TASK gives interstitial O near the interface of monoclinic HfO2(001) on amorphous SiO2 (0.3 Å into the monoclinic HfO2 from interface 2, bonded to 2 Si at charge +2, bonded to 2 Si at charge -2) (remark: one site in one model; a metastable level in HSE06; the defect moves or rebonds away from this site; the same calculation in HSE06 missed its lab check) a transition level above valence band of monoclinic HfO2 (0/-1) of 2.06 eV and a transition level above valence band of monoclinic HfO2 (-1/-2) of 1.46 eV.